| Compound | Case | Theory | ¹³C Fermi contact term a [MHz] | ¹³C anisotropic hyperfine parameter b (A∥ = a + 2b) [MHz] | Voronoi spin population of the atom [electrons] | Integrated s spin density inside the atomic PAW sphere [electrons] | net p-electron spin within the atom's projector augmented-wave sphere [electrons] |
|---|---|---|---|---|---|---|---|
| 4H-carborundum | substitutional Pt on the Si site, 4H polytype, charge -1, spin 3/2, on the hexagonal site of Si, about C3v symmetry, nucleus: C with 4 Si at 1.87 to 1.89 Å, 4.77 Å from the atom with the most spin, mean of 9 alike | HSE06 | 5.82 | 1.02 | 0.026 | 0.003 | 0.015 |